1. the gas-phase oxidative addition RhH(CO)3 + H2 → RhH3(CO)3: ωB97X-D3(BJ) Rh Hirshfeld charge (first reactant) 0.07 e, second-reactant H-H bond length for the bond that reacts 0.76 angstrom, MBO of the reacting H–H bond in reactant 2 1.00
2. the gas-phase oxidative addition Rh(acac)(CO) + SiH2Cl2 → Rh(SiH2Cl)(acac)Cl(CO), acac: acetylacetonate: ωB97X-D3(BJ) Rh Hirshfeld charge (first reactant) 0.26 e, bond distance d(Si–Cl) (reactant 2, reacting bond) 2.04 angstrom, Mayer's bond order for the reacting silicon-chlorine bond in the second-listed reactant 1.18, Hirshfeld charge on Si in the second reactant 0.35 e
3. oxidative addition reaction Rh(acac)(g) + SiH2Cl2(g) → Rh(SiH2Cl)(acac)Cl(g), acac: acetylacetonate: ωB97X-D3(BJ) (remark: a ground state's spin is unsure) Rh Hirshfeld charge (first reactant) 0.36 e
4. gas-phase oxidative-addition pathway from Rh(CH2CHCH2)(CO) + SiH4 to RhH(CH2CHCH2)(SiH3)(CO): ωB97X-D3(BJ) Rh Hirshfeld charge (first reactant) 0.19 e, bond distance d(Si–H) (reactant 2, reacting bond) 1.48 angstrom, Mayer's bond order for the reacting silicon-hydrogen bond in the second-listed reactant 0.96, Hirshfeld charge on Si in the second reactant 0.29 e